{"compound": "hydroxylated monoclinic HfO2(-111), with 2.3 terminal OH and 2.3 bridging OH per nm²", "system": "F atom (bonded to Hf of the surface; accepting an H bond from O) of reacted XeF2 (split into Xe (on Hf) and 2 × F (on Hf)), coverage 0.76 per nm²", "method": "r²SCAN ΔSCF on r²SCAN+rVV10 geometries", "remark": "its lab check passed, but had no case like this; other products may be lower", "F 1s core-level binding energy (CLBE, from the surface's pre-adsorption vacuum level, aligned to one measured peak) [eV]": 689.72}
{"compound": "hydroxylated α-Al2O3(0001) surface with 15.3 bridging OH groups per nm²", "system": "F atom (in F4HMoO; bonded to Mo) of the adsorbed product of the step O-MoF5* + H2O → O-MoF4(OH)* + HF (earlier: MoF6 binds at O-H and loses F as HF), coverage = 0.73/nm2", "method": "PBEsol ΔSCF on r²SCAN+rVV10 geometries", "remark": "its lab check passed, but had no case like this; the product may have lower forms; less sure, as electrons probably drifted into a level that the hole pulls down", "F 1s core-level binding energy (CLBE, from the surface's pre-adsorption vacuum level, aligned to one measured peak) [eV]": 688.73}